Computed values

1. lead(II) ferrocyanide (No. 147): r²SCAN+rVV10 net magnetization 0.00 μB/atom
2. LiBeP (No. 216): r²SCAN+rVV10 E<sub>f</sub> -0.58 eV/atom
3. Na<sub>2</sub>Sn<sub>2</sub>O<sub>3</sub> (No. 155): r²SCAN calculated direct band gap 1.94 eV
4. zinc polonide (No. 216): HSE calculated E<sub>g</sub> 0.54 eV
5. Ac<sub>3</sub>InN (No. 221): r²SCAN volume 30.8 Å3/atom
6. Th<sub>2</sub>BeAlSi<sub>2</sub> (No. 187): r²SCAN net magnetization 0.00 μB/atom
7. ThH2Br2 (P63mc, No. 186): PBEsol's bands and phonons, by Fröhlich's formula Fröhlich α (greater of the electron and hole values) 2.6
8. AgLu<sub>2</sub>CuSe<sub>4</sub> (No. 156): HSE calculated E<sub>g</sub> 2.33 eV
9. dolomite-type barium titanium borate: r²SCAN D<sub>calc</sub> 4.18 g/cm³, E<sub>compound</sub> − E<sub>competing</sub> phases -9 meV atom⁻¹, cohesive energy of the solid 6.67 eV/atom
10. BaMgPBr (P3m1): r²SCAN+rVV10 volume 30.8 Å3/atom
11. NaSrTl2 (Fm-3m), wavelength: 800, thickness: 10: GGA-PBEsol b* color value (+ yellow, − blue) 29, C*<sub>ab</sub> 29, solar absorptance α<sub>s</sub> (flat surface) 24 %, daylight transmittance at a film thickness of 10 nm 55 %, spectral bandwidth of optical hyperbolicity 0.00 eV, difference in %R between polarizations (λ = 800 nm) 0 points
12. RbSnCl3 (Cmcm): r²SCAN+rVV10 volume 30.0 Å3/atom
13. KNb3O7 (I-4m2): GGA-PBEsol volume 12.1 Å3/atom
14. PtGa (No. 62): GGA-PBEsol ρ<sub>ph</sub>(300 K) along the most conductive axis 8.17 μΩ cm, maximum-to-minimum directional resistivity ratio 3.35, Ziman resistivity ρ<sub>e</sub>-ph at T = 77 K 2.36 μΩ cm, temperature coefficient of the phonon-limited resistivity at 300 K 0.35 % per K, electron mean free time in the Drude model at 300 K 10.8 fs, DFT-PBEsol intraband plasma frequency 6.17 eV
15. Hf<sub>4</sub>CN<sub>3</sub> (No. 166): r²SCAN D<sub>calc</sub> 13.47 g/cm³, E<sub>compound</sub> − E<sub>competing</sub> phases 21 meV atom⁻¹, cohesive energy of the solid 7.65 eV/atom, DOS at E<sub>F</sub> 0.26 per eV per atom
16. Li3CuCl4 (Pm-3m): HSE calculated direct band gap 4.43 eV
17. ZrVO<sub>3</sub>(PO<sub>4</sub>) (No. 147): r²SCAN static k value 10.6
18. VWP<sub>2</sub> (No. 164): r²SCAN volume 13.8 Å3/atom
19. anti-K2NiF4-type K<sub>4</sub>OBr<sub>2</sub>: r²SCAN E<sub>f</sub> -1.64 eV/atom
20. GaMoO<sub>4</sub> (No. 12): r²SCAN+rVV10 net magnetization 0.00 μB/atom
21. ZrCuGa (No. 194): r²SCAN E<sub>f</sub> -0.49 eV/atom
22. LiAg2CoF6 (C2/m): r²SCAN+U volume 11.7 Å3/atom
23. LaCd<sub>2</sub>SbO<sub>6</sub> (No. 146): HSE volume 13.5 Å3/atom
24. SrHg<sub>2</sub>Tl (No. 225), wavelength: 532, thickness: 10: PBEsol, for the best-conducting or the mean polarisation lowest plasmon energy (best-conducting or mean polarization) 6.78 eV